We ran r2SCAN+rVV10 on the reaction C2H5S* → C2H5* + S* at a full inhibitor layer of ethanethiol (bound by EtSH → C2H5S* + ½ H2; 5.9 per nm²) on bare Mo(110) slab (supercell area of 1.54 nm²) and found that its S–C separation at the saddle point for the bond that breaks is 2.30 Å and its lower bound on the imaginary frequency of the transition state is 296 1/cm.
When an ordered monolayer of the thiol C7H8S (R-SH → RS* + ½ H2, R = benzyl) on unmodified ruthenium (0001) (grafting density 4.54 molecules/nm², 2 per simulation cell) is calculated with optB88-vdW on rev-vdW-DF2 geometries (remark: not checked against measurements), the grafting energy per molecule from the vapour onto the ungrafted surface (favourable when negative) is -2.51 eV.
We ran RPBE on r2SCAN geometries on solute Zn atoms in TaSi2 [P6222] (Δμ_i ≤ 0 and vacancy E_f ≥ 0 as the only bounds on the rich limits, no limits from other compounds) (remark: not checked against measurements) and found that its equilibrium E_a for interstitial diffusion from the ground-state site, Ta-rich is 4.71 eV and its equilibrium E_a for interstitial diffusion from the ground-state site, Si-rich is 4.04 eV.
We ran scalar-relativistic PBE0 on a single gas-phase pair of neutral I and Au atoms (lowest state found, head-on (180° c.m. scattering), c.m. energies) (remark: not checked against measurements) and found that its minimum interatomic separation R_min in a collision at 1000 eV is 0.774 Å and its minimum interatomic separation R_min in a collision at 3000 eV is 0.569 Å.
When amorphous In-Ga-O (In:Ga = 2:1) is calculated with r2SCAN (remark: a learned potential made the glass), the percentage of O atoms with coordination number 3 is 47 %, the percentage of O atoms with coordination number 4 is 53 % and the percentage of O atoms with coordination number 5 is 1 %.
When the reaction O-H* + O-InMe2* → (O)2InMe* + CH4 (later ligand exchange; following O-H* + InMe3 → O-InMe2* + CH4; the grafted In is bonded to one O and one OH of the surface) on hydroxylated bixbyite In2O3(111), with 3.4 bridging OH per nm² (1.78 nm² cell) is calculated with transition-state theory on ωB97M-V//r2SCAN+rVV10 (remark: r2SCAN+rVV10 missed its lab check on barriers; a lower path may exist), the lg(k/s⁻¹) at 100 °C is -8.0, the lg(k/s⁻¹) at 200 °C is -3.5, the lg(k/s⁻¹) at 300 °C is -0.6 and the lg(k/s⁻¹) at 400 °C is 1.5.
When the formation of [Ga(CH3N5)(OH)(H2O)4]²⁺ from [Ga(H2O)6]³⁺ and CH2N5⁻ in aqueous solution with release of H2O (ligand, in any protonation state: 5-aminotetrazolate) is calculated with PBE0-D3(BJ)/SMD//B3LYP-D4 with 12 explicit outer waters (remark: the same calculation in ωB97M-V/SMD missed its lab check; the method's mean absolute error on like measurements is 2.2 log units), the log K for binding at 25 °C is 4.9.
When the La_Hf–V_O center in monoclinic HfO2 (charge +2, spin 1/2, on the O site with 3 Hf at a mean 2.08 Å, about C1 symmetry, nucleus: Hf with 7 O at 2.04 to 2.21 Å, 2.19 Å from the atom with the most spin) is calculated with PBEsol on HSE06 geometries (remark: the isotropic part lacks core polarization), the ¹⁷⁷Hf Fermi contact hyperfine interaction is -10.8 MHz and the ¹⁷⁷Hf dipolar HFC A_dip (A∥ = A_iso + 2A_dip) is -0.47 MHz.
When the vapor-phase oxidative addition (OA) step MoI4 + HCl → MoHClI4 is calculated with ωB97X-D3(BJ), the Hirshfeld charge on Mo in the product is 0.41 e.
When an O atom (bonded to 2 In and 1 Zn; to 1 In and 2 Zn without the defect; 2.77 Å from the defect) at an O vacancy holding one H (charge -1; as H on metal; the missing O was bonded to 1 In and 2 Zn; nearest metals In at 1.7 Å, Zn at 1.8 Å, Zn at 1.9 Å, Zn at 2.5 Å and Zn at 3.2 Å) in amorphous InGaZnO4 of low density (5.24 g/cm³) is calculated with HSE06 on r2SCAN geometries (remark: such values missed their lab check; a learned potential made the glass; metals trap two of the electrons, and in HSE06 such forms are almost never as stable as charge +1), the ¹⁷O quadrupole coupling C_Q (eQV_zz/h) is 6.26 MHz.
We ran ωB97X-D3(BJ) on gaseous SiH(OSiH3) (name: hydrido(siloxo)silicon) and found that its zero-point energy correction is 1.005 eV, its harmonic frequency of the softest vibrational mode is 56 1/cm and its highest ν_harm is 2268 1/cm.
When SrPdIn2 [Cmcm] (structure optimized with r2SCAN, axes chosen so that b > c > a) is calculated with r2SCAN + spin-orbit coupling + Boltzmann transport with a constant mean free path (remark: the same calculation in r2SCAN missed its lab check), the low-field ordinary Hall constant at 295 K for a field applied along the a direction (positive if hole-like) is -2.39 ×10⁻¹⁰ m³/C, the ordinary Hall effect (OHE) coefficient in a weak b-axis magnetic field at 295 K (negative for electrons) is 4.50 ×10⁻¹⁰ m³/C, the initial slope dρ_H/dB of the ordinary Hall resistivity at 295 K for B ∥ c (negative if electron-like) is 1.32 ×10⁻¹⁰ m³/C and the direction-averaged ordinary low-field Hall coefficient R_H at 295 K (negative for electrons) is 1.14 ×10⁻¹⁰ m³/C.
We ran ωB97M-V//ωB97X-D3(BJ) on gaseous ReH3 (name: rhenium trihydride) (remark: a ground state's spin is unsure) and found that its H 1s contribution to the orbital from which the electron is removed in vertical ionisation is 48 %, its Re 5d contribution to the orbital from which the electron is removed in vertical ionisation is 38 %, its Re 6s contribution to the orbital from which the electron is removed in vertical ionisation is 10 % and its rms radius of the orbital vacated by ionization without geometry relaxation is 1.7 Å.
When a C atom (in CH3Al; bonded to 3 H and Al) of the adsorbed product of the step O-AlMe2* + H → O-AlMe* + CH4 (earlier: AlMe3 monomer binds at O-H and loses Me as CH4) on SiO2(101) (α-cristobalite, single SiOH: 4.9 nm⁻²) (θ = 0.61 nm⁻²) is calculated with PBEsol ΔSCF on r2SCAN+rVV10 geometries (remark: not checked against measurements; the product may have lower forms), the C 1s core-electron binding energy shift (ΔCEBE) relative to C attached to 3 H and Al in an isolated Al(CH3)3 molecule is -0.33 eV.
We ran PBE0-D3(BJ)//ωB97X-D3(BJ) on the gas-phase reaction CoCp(CO)2 + SiH(NH2)3 → CoH(CO)2 + Si(NH2)3(cyclo[CHCHCHCHCH]) (second reactant: a molecular model of a hydride on nitride; surface modeled: silicon nitride) (remark: not checked against measurements; the saddle lies below the separated products; another of the model's groups binds in the highest saddle, which may lie too low) and found that its activation enthalpy ΔH‡ at 298 K for the triplet pathway from isolated reactants is 111.7 kJ/mol.
When Se on Si's site in zinc-blende SiGe [F-43m] (an ordered alloy, charge +2, atom: Si with 4 Ge at 2.39 to 2.41 Å, 4.0 Å from the defect) is calculated with HSE06 ΔSCF on r2SCAN geometries (remark: such values missed their lab check; one k-point can split like atoms by about 0.3 eV; the frozen core may make Si's shifts 10 to 20% too large), the change in silicon 2p binding energy from its perfect-crystal value is 0.56 eV.
We ran rev-vdW-DF2 on Mo(HCl)(NH)Cl/β-Mo2N(001) (mixed Mo/N termination) (remark: this method missed its lab check; some starts fell apart, so it may be short-lived) and found that its E_form using solid Mo and HCl, NH3 and H2 gases as references is -2.11 eV.
When model 2 of the a-SiO2/a-InGaZnO4 interface with a nearby O vacancy and added Cl (0.4 Å into the a-SiO2 from interface 1) is calculated with HISS (remark: one site in one model; includes a wider rearrangement of the stack; not checked against measurements), the E_reaction (passivation, Cl2 reservoir) at E_F = E_midgap of amorphous InGaZnO4, negative for exothermic is -2.85 eV and the energy of reaction for passivation from HCl with 1/2 H2 given off, Fermi energy at midgap of amorphous InGaZnO4 (negative = exothermic) is -1.83 eV.
We ran r2SCAN+rVV10 on a TiC(001)/P4mm-KNbO3(001)/TiC(001) capacitor under short-circuit boundary conditions (17 cation planes thick, ending in KO, rock-salt TiC strained to fit the film, abrupt single-domain model, planes counted from the interface that the polarization points away from) (remark: not checked against measurements; the electrode is strained by up to 8.1%) and found that its DOS at the Fermi level in cation layer 1 is 0.0013 per eV per cation, its DOS at the Fermi level in cation layer 2 is 0.0014 per eV per cation, its DOS at the Fermi level in cation layer 3 is 3.8e-05 per eV per cation, its DOS at the Fermi level in cation layer 4 is 0.0024 per eV per cation, its DOS at the Fermi level in cation layer 5 is 8.5e-05 per eV per cation and its DOS at the Fermi level in cation layer 6 is 0.010 per eV per cation.
We ran ωB97M-V/SMD//B3LYP-D4 with no outer waters on aqueous [PtCl(OH)3(H2O)2] (octahedral, singlet) and found that its IAO charge on Pt is 1.64 e, its Knizia IAO charge on the ligated Cl atom is -0.58 e, its average intrinsic atomic orbital (IAO) charge per OH ligand is -0.49 e, its average IAO charge per water ligand is 0.20 e and its highest IAO charge on any H atom is 0.450 e.
When the aqueous equilibrium [Y(H2O)8]³⁺ + C6H4O2²⁻ ⇌ [Y(C6H4O2)(H2O)7]⁺ + H2O (ligand, in any protonation state: catecholate) is calculated with PBE0-D3(BJ)/SMD//B3LYP-D4 with no outer waters (remark: the same calculation in ωB97M-V/SMD missed its lab check; the method's mean absolute error on like measurements is 8.8 log units), the log K for binding at 25 °C is 23.3.
We ran HSE06 on r2SCAN+rVV10 geometries on gallium-doped Hf0.5Zr0.5O2, antipolar orthorhombic phase (Pbca), 6.25% of cation sites doped, 1.56% of oxygen sites vacant as compensation (unstressed, disorder represented by a single Hf15Zr15Ga2O63 quasirandom cell) (remark: not checked against measurements) and found that its E − E_Pca2_1 is 4.9 meV per formula unit.
When the antiphase domain boundary on (110) in CuZn [Pm-3m] (rigid-body shift (1/2)[1-11]) is calculated with r2SCAN (remark: rough), the excess volume per unit fault area, ΔV/A is 0.03 Å.
When SiClF2 on Si-terminated NbSi2(10-12) is calculated with rev-vdW-DF2, the total net Bader charge summed over the adsorbate atoms is -0.53 e, the adsorbate-induced work function change, one adsorbate per 1.53 nm² is 0.36 eV and the highest harmonic wavenumber of the adsorbate is 821 1/cm.